tetragonal SiS2 in I-42d, +2.25% shear strain between [110] and [001]; DFT-r2SCAN; mean distance to the nearest neighbour: 2.136 Å; shortest distance from S to its first shell of neighbours: 2.134 Å; longest distance from S to its first shell of neighbours: 2.142 Å
Ti2Ni in I4/mmm, No. 139, fixed Ti2Au cell; DFT-r2SCAN; mean distance to the nearest neighbour: 2.756 Å; mean distance from the Ni site to its 12 nearest neighbours: 2.842 Å
SnTiF6 in Fm-3m, No. 225, fixed SnHfF6 cell; DFT-HSE06; mean distance to the nearest neighbour: 1.969 Å; mean distance from the Ti site to its 6 nearest neighbours: 1.891 Å
Al2Se5 in C2/m, -3% uniaxial strain along [010], other dimensions held; r2SCAN+D3(BJ); mean distance to the nearest neighbour: 2.402 Å; shortest distance from Se to its first shell of neighbours: 2.333 Å; longest distance from Se to its first shell of neighbours: 2.651 Å